When the gas-phase dissociative electron attachment e⁻ + SiF4(NH3) → SiF3(NH3)⁻ (as loosely held pieces) + F is calculated with r2SCAN-D4//ωB97X-D3(BJ) (remark: not checked against measurements), the thermochemical threshold energy at 0 K is 4.74 eV.
When the electron-attachment-induced fragmentation of vapor-phase WF4(NH2) into WF3(NH2)⁻ and neutral F is calculated with PBE0-D3(BJ)//ωB97X-D3(BJ) (remark: not checked against measurements), the thermochemical threshold energy at 0 K is 3.99 eV.
When the capture of a free electron by vapor-phase InH2(NH3) with dissociation to InH2⁻ + NH3 is calculated with PBE0-D3(BJ)//ωB97X-D3(BJ) (remark: not checked against measurements), the thermochemical threshold energy at 0 K is -0.73 eV.
We ran PBE0-D3(BJ)//ωB97X-D3(BJ) on the gas-phase dissociative ionization e⁻ + ZnCl(Me-amd) → Zn(Me-amd) + Cl⁺ + 2 e⁻ (Me-amd: N,N'-dimethylacetamidinato) (remark: not checked against measurements) and found that its thermochemical threshold energy at 0 K is 17.59 eV.
When the gas-phase dissociative ionization e⁻ + GeMe3(NHMe) → GeMe3⁺ + NHMe + 2 e⁻ is calculated with B2GP-PLYP-D3(BJ)//ωB97X-D3(BJ) (remark: not checked against measurements), the thermochemical threshold energy at 0 K is 9.76 eV.
When the gas-phase dissociative ionization e⁻ + GeMe3F → GeMe3 + F⁺ + 2 e⁻ is calculated with PBE0-D3(BJ)//ωB97X-D3(BJ) (remark: not checked against measurements), the thermochemical threshold energy at 0 K is 23.03 eV.
We ran r2SCAN-D4//ωB97X-D3(BJ) on the gas-phase dissociative ionization e⁻ + ZrF4(SMe2) → ZrF3(SMe2) + F⁺ + 2 e⁻ (remark: not checked against measurements) and found that its thermochemical threshold energy at 0 K is 24.22 eV.
When the gas-phase ion-pair formation e⁻ + MgH(OEt) → Mg(OEt)⁺ + H⁻ + e⁻ is calculated with B2GP-PLYP-D3(BJ)//ωB97X-D3(BJ) (remark: not checked against measurements), the thermochemical threshold energy at 0 K is 9.66 eV.
We ran PBE0-D3(BJ)//ωB97X-D3(BJ) on ion-pair dissociation of gaseous Ru(CO) into Ru⁻ and CO⁺ by electron impact (remark: not checked against measurements; an atom's spin-orbit lowering may be too small) and found that its thermochemical threshold energy at 0 K is 15.32 eV.
We ran ωB97M-V//ωB97X-D3(BJ) on F⁻ production by DEA to gas-phase TiF3(NH2) with TiF2(NH2) as the neutral fragment (remark: not checked against measurements) and found that its thermochemical threshold energy at 0 K is 2.30 eV.
We ran ωB97M-V//ωB97X-D3(BJ) on the gas-phase dissociative ionization e⁻ + SnMe(OH) → SnMe + OH⁺ + 2 e⁻ (remark: not checked against measurements) and found that its thermochemical threshold energy at 0 K is 16.89 eV.
We ran r2SCAN-D4//ωB97X-D3(BJ) on the gas-phase dissociative ionization e⁻ + Cr(acac) → Cr⁺ + acac + 2 e⁻ (acac: acetylacetonato) (remark: not checked against measurements) and found that its thermochemical threshold energy at 0 K is 10.72 eV.
When the gas-phase EI fragmentation pathway ReO2Br + e⁻ → ReO2 + Br⁺ + 2e⁻ is calculated with ωB97M-V//ωB97X-D3(BJ) (remark: not checked against measurements), the thermochemical threshold energy at 0 K is 15.78 eV.
When the gas-phase dissociative ionization e⁻ + AlMe2(OH) → AlMe2 + OH⁺ + 2 e⁻ is calculated with ωB97M-V//ωB97X-D3(BJ) (remark: not checked against measurements), the thermochemical threshold energy at 0 K is 18.65 eV.
We ran B2GP-PLYP-D3(BJ)//ωB97X-D3(BJ) on the gas-phase dissociative ionization e⁻ + SiMe3(Me-amd) → SiMe2(Me-amd)⁺ + CH3 + 2 e⁻ (Me-amd: N,N'-dimethylacetamidinato) (remark: not checked against measurements) and found that its thermochemical threshold energy at 0 K is 7.48 eV.
When the gas-phase dissociative electron attachment e⁻ + CoCl2 → CoCl⁻ + Cl is calculated with r2SCAN-D4//ωB97X-D3(BJ) (remark: not checked against measurements), the thermochemical threshold energy at 0 K is 2.77 eV.